monoclinic Sr$_{3}$Mg$_{2}$In$_{9}$ in C2/m, No. 12, substitutional germanium impurity at the indium site (8-fold site), 1/18 substitution
functional: r2SCAN+rVV10
electronic density of states near the Fermi level (within about 0.4 eV): 0.357 states/eV per atom

In2GaP3 in Pmm2, Ge substituting for P (site 4 of 4), 1 in 12
functional: r²SCAN
lattice parameter a: 4.024 Å
b-axis length: 12.25 Å
length of lattice vector c: 5.842 Å
avg. dopant–NN distance (4 neighbors): 2.588 Å
relative change in mean atomic volume: 0.891 %

orthorhombic CoPTe in Pbca, No. 61
functional: SOGGA
volume: 16 Å³/atom

tetragonal ScTi$_{2}$Al$_{4}$ in I4/mmm, No. 139
functional: PBEsol
electronic density of states near the Fermi level (within about 0.4 eV): 0.904 states/eV per atom